Computed values

transition-state theory on optB88-vdW//r²SCAN+rVV10 predicts that the reaction C2H3O2* + H2O → AcOH + OH* at a full inhibitor layer of acetic acid (bound by AcOH + OH* → C2H3O2* + H2O; 5.4 per nm²) on a-Al<sub>2</sub>O<sub>3</sub> (7.2 OH/nm²) (1.11 nm² supercell, gas pressure 10 Pa) (remark: r2SCAN+rVV10 missed its lab check on layers' densities and losses; one patch of a glass that a learned potential made; the slab has a lower form; with estimated vibrations) has an E<sub>A</sub> (Arrhenius) for volatile product desorption at 250 °C of 0.65 eV and a base-10 logarithm of the product desorption rate constant in s⁻¹ at 250 °C of 12.8.
transition-state theory on rev-vdW-DF2//r²SCAN+rVV10 gives the reaction OH* + CF3COOH → O2CCF3* + H2O on methylated amorphous SiO2 (a model of SiOCH), with 2.8 Si-CH3 and 1.4 OH per nm² (1.45 nm² cell, gas at 10 Pa) (remark: not checked against measurements; one patch of a glass that a learned potential made; the slab may have a lower form) an E<sub>A</sub> (Arrhenius) for volatile product desorption at 250 °C of 0.22 eV and a base-10 logarithm of the product desorption rate constant in s⁻¹ at 250 °C of 12.7.